| Crystal | Space group | System | Theory | Remark | Result |
|---|---|---|---|---|---|
| C | Fd-3m | Be on C's site next to N on C's site, charge +1, spin 1, about C3v symmetry, nucleus: C with 4 C at 1.54 Å, 3.8 Å from the atom with the most spin, mean of 6 alike | DFT-HSE06 | - | principal ¹³C hyperfine value (smallest in size) 0.19 MHz; principal ¹³C hyperfine value (middle in size) 0.29 MHz; principal ¹³C hyperfine value (largest in size) 2.70 MHz; core-polarization part of the isotropic ¹³C hyperfine coupling -0.73 MHz |
| single Au adatom at a type-A step edge (square microfacet) of Ag(111) | - | - | transition-state theory on r2SCAN+rVV10 | this method missed its lab check on barriers | rate per path of hopping on the terrace (25 °C) 5.1e+10 s⁻¹ |
| wurtzite GaN | - | O incorporated on the N sublattice neighboring Sc incorporated on the Ga sublattice, charge +1, atom: O with 3 Ga at 2.01 to 2.03 Å and 1 Sc at 2.08 Å, part of the defect | HSE06 ΔSCF on r2SCAN geometries | such values missed their lab check | core-level O 1s binding-energy shift (relative to O on N's site at charge +1) -0.05 eV |
| short-circuited metal-ferroelectric-metal capacitor with (001)-oriented Pca21 Hf$_{0.5}$Zr$_{0.5}$O$_2$ and TaN(110) electrodes | - | 8 cation layers, ordered alloy, rock-salt TaN strained to match the film, abrupt interfaces, single domain, polarization referenced to cubic fluorite | PBEsol on r2SCAN+rVV10 geometries | the same calculation in r2SCAN+rVV10 missed its lab check; includes any change in the interface's bonding | change in the electron barrier on polarization switching (pointing away from the electrode minus toward it) 0.73 eV |
| CH on Se's site in free-standing monolayer 1T-SnSe2 | - | - | r2SCAN+rVV10 | one charge is never the lowest in HSE06 (negative U); such values missed their lab check | transition level above valence band (+1/0) 0.52 eV; transition level below conduction band (+1/0) 0.59 eV; transition level relative to the vacuum level (+1/0) -5.82 eV; transition level above valence band (0/-1) 0.40 eV; transition level below conduction band (0/-1) 0.71 eV; transition level relative to the vacuum level (0/-1) -5.94 eV |
| gas-phase ligand exchange Ir(Me-amd)(CO)2 + SiH3N(CH3)2 → Ir(N(CH3)2)(CO)2 + SiH3N(C(CH3)(NCH3))(CH3) | - | Me-amd: N,N'-dimethylacetamidinate | ωB97X-D3(BJ) | - | transition-state entropy at 298 K and 1 bar (relative to the separated reactants, singlet path, step 2 of 2) -225.4 J/(mol K); zero-point contribution to the transition-state enthalpy (relative to the separated reactants, singlet path, step 2 of 2) 7.7 kJ/mol |
| a shorted capacitor of wurtzite Al0.67Sc0.33N (0001) between Mo(110) electrodes | - | 8 cation planes thick, ordered alloy with zigzag chains of the rarer cation, bcc Mo strained to fit the film, single domain, with Ti in place of the metal of the electrode's first plane at its top interface, polarized away from the top interface | RPBE on r2SCAN+rVV10 geometries | not checked against measurements | out-of-plane electric field in the film (negative if it opposes the polarization) 5.1 MV/cm |
| gas-phase abstraction from RuCl4 by CH3 to form RuCl3 and CH3Cl | - | - | transition-state theory with Eckart tunneling on CCSD(T)//ωB97X-D3(BJ) | not checked against measurements; a ground state's spin is unsure; needs a change of spin, so may be far slower; another path, which needs no crossing of spins, may set the rate; overstated, as the saddle lies below the reactants; its basis overbinds saddles with such heavy atoms, so the barrier is probably too low | log10 of the rate constant in cm³ molecule⁻¹ s⁻¹ (100 °C, quartet path, high-pressure limit) -9.2; log10 of the rate constant in cm³ molecule⁻¹ s⁻¹ (200 °C, quartet path, high-pressure limit) -9.2; log10 of the rate constant in cm³ molecule⁻¹ s⁻¹ (300 °C, quartet path, high-pressure limit) -9.2; log10 of the rate constant in cm³ molecule⁻¹ s⁻¹ (400 °C, quartet path, high-pressure limit) -9.3 |